DFT results

We ran r2SCAN on HSE06 geometries on a complex of a substitutional Cu impurity at the Zn site and a substitutional F impurity at the O site in zincite (ZnO) (charge +1, spin 1/2, about Cs symmetry, nucleus: Zn with 4 O at 1.96 to 1.97 Å, 3.32 Å from the atom with the most spin, mean of 2 alike) (remark: the isotropic part lacks core polarization) and found that its ⁶⁷Zn Fermi contact parameter a is -1.96 MHz and its b(⁶⁷Zn) (hyperfine convention A∥ = a + 2b) is 0.37 MHz.